- AlMg2SbO6 [R3]: PBEsol mh* (harmonic average over directions) 2.029 m0, isotropic shear modulus μ (Hill approximation) 107.6 GPa, Hill Young's modulus EH 270.6 GPa, second-order elastic constant C11 341.7 GPa, second-order elastic constant C12 124.2 GPa, second-order elastic constant C13 107.3 GPa